First-principles data

MgZn4SeTe4 in Imm2 was studied in DFT (r2SCAN), where its formation enthalpy equals -0.69 eV atom⁻¹.
Al3Ga3N2Sb4 in P3m1, no. 156 was studied in LAK (remark: doubtful: it includes the strain energy of another functional's geometry), where its formation enthalpy equals 0.10 eV atom⁻¹.